Crystal	Space group	Method	Electron effective mass [m0]
monoclinic Al<sub>2</sub>Cu<sub>2</sub>SeTe<sub>3</sub>	C2	r2SCAN meta-GGA	0.17